First-principles data

- tetragonal Sn$_{8}$Ni$_{9}$CoTi$_{8}$ (space group P-42m, tetragonal): r2SCAN meta-GGA largest atom-resolved magnetic moment 1.63 μ_B, magnetization 0.00 T, magnitude of the spin polarization at the Fermi level 0.0 %, energetic preference for ferromagnetism over the lowest-lying alternative ordering -6 meV per magnetic atom
- Li4IrOsO7 (space group P1): r2SCAN meta-GGA calculated min. direct gap 0.27 eV